Computed values

crystal; symmetry; case; theory; remark; E_surf [J m⁻²]
tetragonal HfTiGe; I4/mmm; (001) facet, slab thickness = 14.7 Å; DFT (PBEsol); -; 1.99
tetragonal Mg2ScZn; P4mm; (110) facet, slab thickness = 17.8 Å; DFT (PBEsol); -; 0.98
rhombohedral MgCu2Zn4; R-3m; (0001) facet, slab thickness = 6.2 Å; DFT (LDA); doubtful: it includes the strain energy of another functional's geometry; 1.25
Ca2RhGeSn; C2/m; (010) surface, 6.6 Å film; HSEsol; doubtful: it includes the strain energy of another functional's geometry; 1.14
NaAlSe2; I4/mcm; (100) surface, 15.1 Å film; hybrid DFT (HSE06); -; 0.14
CsNaPtAs2; Cmcm; (100) surface, 13.6 Å film; rMS-RPBEl; doubtful: it includes the strain energy of another functional's geometry; 0.25
Ca2AlSi; Amm2; (010) surface, 6.6 Å film; DFT (LDA); -; 1.04
monoclinic PtNiCu6; C2/m; (010) facet, slab thickness = 5.5 Å; DFT (PBEsol); -; 2.01